We ran DFT-LDA on Sb substituting for Cd (Sb_Cd) in B2CdGeO6 [#148] (1 in 4) and found that its calculated largest eigenvalue gap in the neighborhood of the Fermi level is 3.176 eV and its calculated HOMO-LUMO gap is 0.000 eV.